Simulation summary

HfNi₄As₄ (space group P2₁/m) was studied in r2SCAN+rVV10, where its calculated density equals 8.81 g/cc, its ΔE vs. competing phases equals 156 meV per atom, its cohesive energy (E_coh) equals 4.66 eV atom⁻¹ and its density of states at the Fermi energy equals 0.40 per eV per atom.
Measurements on AlSb (F-43m) find a cohesive energy of 160 kcal/mol. Measurements on AlSb (cubic, F-43m) find a density of 4.26 g/cm³ (298 K). Within r2SCAN+rVV10, wurtzite AlSb (space group P63mc) is found to have a calculated density of 4.23 g/cc and a cohesive energy (E_coh) of 3.50 eV atom⁻¹.
Within r2SCAN+rVV10, In₃NbS₆ (space group R3̄m) is found to have a calculated density of 4.83 g/cc, a ΔE vs. competing phases of 131 meV per atom, a cohesive energy (E_coh) of 4.11 eV atom⁻¹ and a density of states at the Fermi energy of 0.18 per eV per atom.
MgNiCoO₄ (space group Imma) was studied in r2SCAN+U, where its calculated density equals 4.88 g/cc and its ΔE vs. competing phases equals 42 meV per atom.
TiN₂O₆ (space group P2₁) was studied in r2SCAN+U+rVV10, where its calculated density equals 2.65 g/cc and its ΔE vs. competing phases equals 157 meV per atom.
VB₂O₄ (space group Cc) was studied in r2SCAN+U, where its calculated density equals 3.42 g/cc and its ΔE vs. competing phases equals 86 meV per atom.
Within r²SCAN, GaRuO₄ (space group I4̄m2) is found to have a calculated density of 5.62 g/cc, a ΔE vs. competing phases of 92 meV per atom and a cohesive energy (E_coh) of 4.80 eV atom⁻¹.
In the lab, GeSe2 (P21/c) shows a density of 4.39 g/cm³ (layered, α-GeS2 type). In the lab, GeSe2 (phase not stated) shows a cohesive energy of 3.14 eV per atom (heats of formation). β-GeSe₂ (space group P2₁/c) was studied in r2SCAN+rVV10, where its calculated density equals 4.34 g/cc and its cohesive energy (E_coh) equals 3.45 eV atom⁻¹.